TiW2MoC4 (P63/mmc) was studied in r2SCAN meta-GGA, where its D_calc equals 11.35 g/cm3, its energy relative to competing phases equals 8 meV per atom, its atomization energy per atom equals 7.48 eV atom⁻¹ and its density of states at the Fermi level equals 0.15 per eV per atom.
AcClS (Pca2_1, orthorhombic) was studied in r2SCAN meta-GGA, where its net spin moment equals 0.00 Bohr magnetons per atom.
BaCuTe3Y (Cmcm, orthorhombic) was studied in r2SCAN+rVV10, where its net spin moment equals 0.00 Bohr magnetons per atom.
Within r2SCAN+rVV10, BF6H2K (C2/c, monoclinic) is found to have a net spin moment of 0.00 Bohr magnetons per atom.
epsilon-Au3In was studied in r2SCAN meta-GGA, where its D_calc equals 15.91 g/cm3, its atomization energy per atom equals 3.31 eV atom⁻¹ and its density of states at the Fermi level equals 0.292 per eV per atom.
Within HSE06 hybrid DFT, ClHgO2Tl (C2/m, monoclinic) is found to have a volume of 18.5 Å³/atom.
CoN2OSr3 (P4/mmm, tetragonal) was studied in r2SCAN meta-GGA, where its volume equals 18.1 Å³/atom.
Within r2SCAN meta-GGA, MnGeO3 (Pnma) is found to have a maximum altermagnetic spin splitting of 0.11 eV, an avg. altermagnetic splitting ΔE_avg of 0.013 eV and an energy of the lowest non-altermagnetic order relative to the lowest altermagnetic order of 7.6 meV per magnetic atom.
Within PBEsol, Reuss's bound at 300 K, CCd2F2N2 (P2/m, monoclinic) is found to have a BR (300 K, PBEsol) of 29 GPa.
CGd2 (Fd-3m, cubic) was studied in r2SCAN meta-GGA, where its formation energy from the elements equals -0.35 eV atom⁻¹.
Measurements on BiCuSe2 (phase not stated) find a formation enthalpy of -105.9 kJ/mol (298 K, EMF). BiCuSe2 (Pnma, orthorhombic) was studied in r2SCAN+D4, where its formation energy from the elements equals -0.31 eV atom⁻¹.
Within r2SCAN+rVV10, NaAl3P2Se2 (P-4m2) is found to have a volume of 23.3 Å³/atom.